Calculated properties

Crystal  Space group  System  Functional  Remark  Calculated bandgap energy [eV]  observed
Pb3HfZrRuO9  P3m1  -  DFT (PBEsol)  -  0.00  -
GaAlN2  Pmn2_1  -  HSE06@PBE  -  4.28  -
B2Nb2SO7  Cm  -  DFT (PBEsol)  -  1.10  -
Ba6GeN2Te  P-6m2  +1% biaxial strain in the (0001) plane, other dimensions held  DFT (PBE)  doubtful: the k-points may have missed a band edge, or a crossing of bands  0.19  -
Sc2InN3  P-3m1  (0001)-plane biaxial strain: +3%, cell clamped out of plane  GW (G₀W₀@PBE)  -  2.10  -
NiAg  R-3m  lattice fixed to that of NiCu  DFT (PBE)  -  0.00  -
C  R-3m  -2% biaxial strain parallel to (0001)  hybrid DFT (HSE06)  -  0.00  unstrained C (diamond, Fd-3m): band gap = 5.4 eV (300 K)
YAlO3  Cm  -  RPBE  -  2.38  -
SbAlP2  R3m  -  BLYP  -  0.00  -
Mo2Re2S7Se  P3m1  (0001)-plane biaxial strain: +4.5%, cell clamped out of plane  DFT-LDA  -  0.00  -
YScIn2N4  Cm  -  GW (G₀W₀@PBE)  -  1.70  -
AlIn3O6  R3  -  DFT (PBE)  -  1.56  -
MnCoAs4  P2/m  +2% biaxial strain parallel to (001)  LAK  -  0.00  -
GeSb2Se4  -  two-dimensional crystal  hybrid DFT (HSE06)  -  0.42  -
B5P3As2  R3m  -  hybrid DFT (HSE06)  -  1.75  -
tetragonal PbTiO3  -  +3% biaxial strain parallel to (110)  GW (G₀W₀@LDA)  -  3.20  -